formula & space group & system & theory & remark & result \\
\hline
one additional Cl atom incorporated in an amorphous Ti$_{35}$Si$_{22}$N$_{43}$ matrix & - & in one cell, at the most stable site, with nearby atoms Ti 2.51, Ti 2.56, Ti 2.70, Ti 3.05, Ti 3.09 Å away & DFT (r2SCAN) & a most stable site has a host atom moved to another place, and a lower one may have been missed; a learned potential made the glass & Bader charge on Cl -0.78 e; estimated partial volume per Cl atom 6.9 Å³; max. displacement u$_{max}$ of the host atoms (reached by Ti) 1.59 Å \\
OH-terminated m-HfO$_2$($\bar{1}$11) (terminal OH: 2.3 nm⁻², bridging OH: 2.3 nm⁻²) & - & Cl atom (bonded to Cl; accepting an H bond from O) of intact adsorbed Cl2, adsorbate coverage of 0.76 per nm² & r²SCAN on r²SCAN+rVV10 geometries & less sure, as electrons probably drifted into a level that the hole pulls down & final-state Bader charge of Cl, including the core-hole charge 0.28 e; core-hole-induced increase in the adsorbate's Bader electron count (overestimates CT) 0.43 \\
Cu(111) (clean surface) & - & Cl atom (in ClIn; bonded to In) of reacted InCl3 (split into ClIn (on Cu) and 2 × Cl (on Cu)), adsorbate coverage of 1.14 per nm² & r²SCAN on r²SCAN+rVV10 geometries & other products may be lower; a charge-transfer final state, so the main line may lie higher & final-state Bader charge of Cl, including the core-hole charge 0.04 e; core-hole-induced increase in the adsorbate's Bader electron count (overestimates CT) 0.82 \\
clean α-Al$_2$O$_3$(0001) & - & Cl atom (bonded to Al, and to Al of the surface) of intact adsorbed AlMe2Cl, adsorbate coverage of 0.73 per nm² & r²SCAN on r²SCAN+rVV10 geometries & - & net Bader charge of the chlorine atom in the ground state -0.83 e; final-state Bader charge of Cl, including the core-hole charge -0.02 e; core-hole-induced increase in the adsorbate's Bader electron count (overestimates CT) 0.16 \\
Ir(111)-(2×2)-O (θ = 1/4, fcc sites) & - & Cl atom (in Cl5W; bonded to W; Cl-W 2.25 Å; one of 2 alike) of reacted WCl6 (split into Cl5W (on Ir and O) and Cl (on Ir)), adsorbate coverage of 0.98 per nm² & r²SCAN on r²SCAN+rVV10 geometries & other products may be lower & net Bader charge of the chlorine atom in the ground state -0.40 e; final-state Bader charge of Cl, including the core-hole charge 0.07 e; core-hole-induced increase in the adsorbate's Bader electron count (overestimates CT) 0.92 \\
0.5 ML O(3-fold hollow)/Mo(110)-(2×1) & - & Cl atom (bonded to 3 Mo of the surface) of reacted SiHCl3 (split into Cl2HSi (on O) and Cl (on Mo)), adsorbate coverage of 0.89 per nm² & r²SCAN on r²SCAN+rVV10 geometries & other products may be lower & net Bader charge of the chlorine atom in the ground state -0.56 e; final-state Bader charge of Cl, including the core-hole charge -0.05 e; core-hole-induced increase in the adsorbate's Bader electron count (overestimates CT) 0.50 \\
amorphous InGaZnO$_4$ with a surface OH density of 6.9 nm⁻² & - & Cl atom (bonded to Mo, and to Ga of the surface; accepting an H bond from O) of intact adsorbed MoO2Cl2, adsorbate coverage of 0.86 per nm² & r²SCAN on r²SCAN+rVV10 geometries & one small patch, and a learned potential made the glass; the surface is metastable, as it has a lower form; partly dissociated, with a bond stretched by over 18%; at best metastable, as a reacted form is lower; a bond of the surface opens & net Bader charge of the chlorine atom in the ground state -0.67 e; final-state Bader charge of Cl, including the core-hole charge 0.03 e; core-hole-induced increase in the adsorbate's Bader electron count (overestimates CT) 0.24 \\
hydroxylated wurtzite ZnO(0001) surface with 5.6 OH per nm² in bridge sites & - & Cl atom (bonded to Mo, and to Zn of the surface; Cl-Mo 2.48 Å, Cl-surface Zn 2.42 Å) of intact adsorbed MoO2Cl2, adsorbate coverage of 0.92 per nm² & r²SCAN on r²SCAN+rVV10 geometries & the slab has an unscreened polarization field; partly dissociated, with a bond stretched by over 18%; a bond of the surface opens & net Bader charge of the chlorine atom in the ground state -0.62 e; final-state Bader charge of Cl, including the core-hole charge 0.03 e; core-hole-induced increase in the adsorbate's Bader electron count (overestimates CT) 0.28 \\
bare Ru(0001) & - & Cl atom (bonded to 3 Ru of the surface) of reacted SiMe2Cl2 (split into C2H6ClSi (on Ru) and Cl (on Ru)), coverage 0.99 per nm² & r²SCAN on r²SCAN+rVV10 geometries & other products may be lower & net Bader charge of the chlorine atom in the ground state -0.48 e; final-state Bader charge of Cl, including the core-hole charge -0.03 e; core-hole-induced increase in the adsorbate's Bader electron count (overestimates CT) 0.61 \\
2H-WS2 & P63/mmc & Cl on S's site next to a vacancy of S, 2H polytype, at the measured lattice, charge -1, atom: Cl with 3 W at 2.43 to 2.44 Å and 2 S at 3.10 Å, part of the defect & DFT (r2SCAN) & - & net Bader charge on Cl in the ground state -0.54 e \\
unpassivated silicon (100) in the p(2×2) tilted-dimer structure & - & Cl atom (in ClH2Si; bonded to Si) of reacted SiH2Cl2 (split into ClH2Si (on Si) and Cl (on Si)), adsorbate coverage of 0.85 per nm² & r²SCAN on r²SCAN+rVV10 geometries & other products may be lower & net Bader charge of the chlorine atom in the ground state -0.77 e; final-state Bader charge of Cl, including the core-hole charge -0.01 e; core-hole-induced increase in the adsorbate's Bader electron count (overestimates CT) 0.52 \\
bare, unpassivated ($\bar{1}$11) surface of the monoclinic polymorph of ZrO$_2$ & - & Cl atom (bonded to 2 Zr of the surface; one of 2 alike) of the adsorbed product of the step HfCl3* → HfCl2* + Cl* (earlier: HfCl4 dissociates at its bond to Cl), adsorbate coverage of 0.75 per nm² & r²SCAN on r²SCAN+rVV10 geometries & the product may have lower forms & net Bader charge of the chlorine atom in the ground state -0.70 e; final-state Bader charge of Cl, including the core-hole charge 0.03 e; core-hole-induced increase in the adsorbate's Bader electron count (overestimates CT) 0.21 \\
bare (110) face of RuAl & - & Cl atom (bonded to W, and to Al and 2 Ru of the surface) of intact adsorbed WCl6, adsorbate coverage of 1.00 per nm² & r²SCAN on r²SCAN+rVV10 geometries & at best metastable, as a reacted form is lower & net Bader charge of the chlorine atom in the ground state -0.66 e; final-state Bader charge of Cl, including the core-hole charge -0.14 e; core-hole-induced increase in the adsorbate's Bader electron count (overestimates CT) 0.65 \\
amorphous SiO$_2$ with 4.1 Si-CH$_3$ groups/nm² & - & Cl atom (in Cl3Si; bonded to Si; one of 3 alike) of reacted SiCl4 (split into Cl3Si (on O) and Cl (on Si)), adsorbate coverage of 0.69 per nm² & r²SCAN on r²SCAN+rVV10 geometries & one small patch, and a learned potential made the glass; other products may be lower & net Bader charge of the chlorine atom in the ground state -0.74 e; final-state Bader charge of Cl, including the core-hole charge 0.03 e; core-hole-induced increase in the adsorbate's Bader electron count (overestimates CT) 0.11; spread of the Cl 2p3/2 initial-state shifts across like atoms (highest minus lowest) 0.17 eV \\
one additional Cl atom incorporated in an amorphous Ta$_2$N matrix & - & in one cell, at the most stable site, with nearby atoms Ta 2.40, Ta 2.63, Ta 2.81, Ta 2.83, Ta 2.87, Ta 2.89 Å away & DFT (r2SCAN) & a most stable site has a host atom moved to another place, and a lower one may have been missed; a learned potential made the glass & Bader charge on Cl -0.77 e; estimated partial volume per Cl atom 18.1 Å³; max. displacement u$_{max}$ of the host atoms (reached by N) 2.72 Å \\
Rh(111) (clean surface) & - & Cl atom (in C2H6ClSi; bonded to Si, and to Rh of the surface) of reacted SiMe2Cl2 (split into C2H6ClSi (on Rh) and Cl (on Rh)), adsorbate coverage of 1.01 per nm² & r²SCAN on r²SCAN+rVV10 geometries & other products may be lower & net Bader charge of the chlorine atom in the ground state -0.65 e; final-state Bader charge of Cl, including the core-hole charge -0.07 e; core-hole-induced increase in the adsorbate's Bader electron count (overestimates CT) 0.64 \\